PET-MAD-S 1.6 (machine-learned potential) predicts that Cs2ScAgH6 in Fm-3m, No. 225 has an energy of formation of -0.18 eV per atom. SevenNet-l3i5 (machine-learned potential) gives ScZrNi4Al2 in P-6m2 an elastic constant C44 of 44.43 GPa, a Poisson's ratio (Hill average) of 0.354, a longitudinal speed of sound in a polycrystal of 5.859 km/s, a transverse speed of sound in a polycrystal of 2.788 km/s and an elastic Debye temperature of 381.4 K. r2SCAN gives Ga2Al5P4As3 in R3m, No. 160 (under biaxial strain of +1.5% in the (10-10) plane, other dimensions fixed) a theoretical smallest direct gap of 1.870 eV. SevenNet-0 (machine-learned potential) gives RuN3O3I in P6_3mc, No. 186 (remark: doubtful: it includes the strain energy of another functional's geometry) an energy of formation of -0.11 eV per atom. PET-OMAD-S (machine-learned potential) predicts that In4BN2As3 in R3m, No. 160 has a shear modulus (Hill average) of 24.11 GPa, a Young's modulus (Hill average) of 65.53 GPa, an elastic constant C11 of 101.3 GPa, an elastic constant C12 of 59.58 GPa, an elastic constant C13 of 55.44 GPa and an elastic constant C33 of 169.8 GPa. LAK predicts that Ge6SnSe8 in R-3, No. 148 (under +3.6% shear between [1-100] and [0001]) has a theoretical band gap of 0.61 eV. LDA gives TaMn2Ga in P4/mmm a theoretical band gap of 0.00 eV. EAM (force field) gives WAu4 in R-3m, No. 166 an elastic constant C44 of 23.01 GPa, a Poisson's ratio (Hill average) of 0.413, a longitudinal speed of sound in a polycrystal of 3.326 km/s, a transverse speed of sound in a polycrystal of 1.280 km/s and an elastic Debye temperature of 167.4 K.